Calculated properties

Task: estimate the r²SCAN, from the optical spectrum result for Nb2KO5 (I4_1/amd).
Answer: conduction-electron plasma energy 3.11 eV

Task: estimate the r²SCAN+rVV10, from the optical spectrum result for Hf2S (P6_3/mmc).
Answer: conduction-electron plasma energy 3.02 eV

Q: What does PBEsol, from the optical spectrum give for PtRh3Lu2 (R-3m) (wavelength: 633, thickness: 10)?
A: The conduction-electron plasma energy is 3.84 eV.

Q: What does r²SCAN, from the optical spectrum give for Cu15Mg6Li15Sb4 (P-3m1)?
A: The conduction-electron plasma energy is 3.25 eV.

Task: estimate the r²SCAN+rVV10, from the optical spectrum result for TlB2N2 (Pmc21).
Answer: conduction-electron plasma energy 5.48 eV

Task: estimate the r²SCAN+rVV10, from the optical spectrum result for CuZrSi (Pnma).
Answer: conduction-electron plasma energy 3.17 eV

Q: What does r²SCAN, from the optical spectrum give for PdAsS (Pmn2_1) (wavelength: 517, thickness: 200)?
A: The conduction-electron plasma energy is 4.01 eV.

Q: What does r²SCAN, from the optical spectrum give for SnTiSb (Fddd)?
A: The conduction-electron plasma energy is 3.28 eV.

Q: What does PBEsol, from the optical spectrum give for NiFeP2 (P2_1/m) (wavelength: 633, thickness: 10)?
A: The conduction-electron plasma energy is 3.39 eV.

Q: What does r²SCAN, from the optical spectrum give for MgGa3 (I4/mmm)?
A: The conduction-electron plasma energy is 8.96 eV.

Q: What does r²SCAN, from the optical spectrum give for AgPtY2 (Pmc2_1)?
A: The conduction-electron plasma energy is 3.29 eV.

Task: estimate the r²SCAN, from the optical spectrum result for NbTaC2 (R-3m).
Answer: conduction-electron plasma energy 7.29 eV

Task: estimate the r²SCAN+rVV10, from the optical spectrum result for BiYTe6 (Amm2).
Answer: conduction-electron plasma energy 6.16 eV

Task: estimate the r²SCAN+rVV10, from the optical spectrum result for ZrSF (Pmmn).
Answer: conduction-electron plasma energy 4.18 eV

Q: What does r²SCAN, from the optical spectrum give for Pb2Mg2Ba (P4/nmm)?
A: The conduction-electron plasma energy is 4.27 eV.

Q: What does r²SCAN+rVV10, from the optical spectrum give for HfNaS2 (R-3m)?
A: The conduction-electron plasma energy is 4.27 eV.